DFT results

Task: estimate the r2SCAN+rVV10 result for a surface N atom (bonded to 5 Ti, and to Si of the adsorbate; 0.2 Å above the adsorbate-free surface's top heavy atom) beside intact adsorbed SiHCl3 on clean (100) surface of TiN (adsorbed at a surface density of 0.86 × 10¹⁴ per cm²) (remark: at best metastable, as a reacted form is lower).
Answer: smallest bonded N–Ti distance 2.23 angstrom, longest N–Ti bond 2.27 angstrom and N–Si(ads) bond length 1.72 angstrom